At the TASK level, an O vacancy near the interface of amorphous Al2O3 on bixbyite In2O3(001) (4.1 Å into the amorphous Al2O3 from interface 2, at a site bonded to 3 Al) (remark: one site in one model; shallow levels aren't counted; a nearby site is lower; a lower state of another sort isn't counted; a lower structure may be missing) shows a thermodynamically stable charge state for all Fermi levels in the gap of bixbyite In2O3 of 2 e.